First-principles data

- CaAg4F7 in P-1, #2: r²SCAN largest spin moment within a sphere 0.30 μB
- Fr3YF7 in Cm, #8: r2SCAN+SOC magnetic anisotropy constant 0.0063 MJ/m³, magnetic anisotropy energy 0.0052 meV per magnetic atom
- AgCrHfS4 in Cm: r²SCAN theoretical least direct gap slope with log volume 0.41 eV, log moment slope with log volume 0.17, hydrostatic bulk modulus 45.8 GPa
- Mg3PdPt2 in P4/mmm, #123: r²SCAN reflectance (450 nm) 60 %, reflectance (550 nm) 61 %, reflectance (633 nm) 67 %, reflectance (650 nm) 67 %
- Cs2Au2P2S6 in C2/m, #12: r2SCAN+SOC valence spin splitting 0.00 meV, valence spin splitting coefficient α 0.00 eV Å, conduction spin splitting 0.00 meV, conduction spin splitting coefficient α 0.00 eV Å
- NbCoNi4 in F-43m, #216: r²SCAN shear modulus 118 GPa, Young's modulus 302 GPa, Poisson ratio 0.27, density 9.10 g/cm³, hydrostatic bulk modulus 223 GPa, universal anisotropy index 0.12
- C11H12N4O3S in P-1: r2SCAN+rVV10 gap slope with pressure -106 meV/GPa, theoretical gap slope with log volume 1.56 eV, theoretical least direct gap slope with log volume 1.57 eV, hydrostatic bulk modulus 14.8 GPa
- sodium telluride in Fm-3m, #225: r2SCAN+rVV10 electron effective mass 0.25 electron masses
- Sc4Rh5Al in P4/mmm, #123: r²SCAN elastic constant (C11) 259 GPa, elastic constant (C12) 116 GPa, elastic constant (C13) 104 GPa, elastic constant (C33) 279 GPa, elastic constant (C44) 63.9 GPa, elastic constant (C66) 69.8 GPa
- C20H26N4O6 in P-1, #2: r2SCAN+rVV10 energy above hull 139 meV/atom, cohesive energy 4.81 eV/atom, density 1.47 g/cm³
- AcCrMoO6 in P312, #149: r2SCAN+U hole mass (in the ab plane) 1.7 m_e, hole mass (along c) 3.1 m_e
- LiTl3U3S8 in R-3m: r2SCAN+rVV10 electron mass (in the ab plane) 3.0 m_e